PdCuIn2 (space group P-6m2, #187) was studied in DFT (PBEsol) (remark: doubtful), where its average Fermi velocity equals 6.559 10⁵ m/s.
Within DFT (PBEsol), LiB (space group P63/mmc, #194) (remark: doubtful) is found to have an average Fermi velocity of 5.348 10⁵ m/s.
Ag2AuSn (space group P3m1, #156) was studied in DFT (PBEsol) (remark: doubtful), where its average Fermi velocity equals 11.02 10⁵ m/s.
Hf2InN (space group R-3m) (+1% uniaxial strain along [11-20]) was studied in r2SCAN meta-GGA (remark: doubtful), where its average Fermi velocity equals 4.762 10⁵ m/s.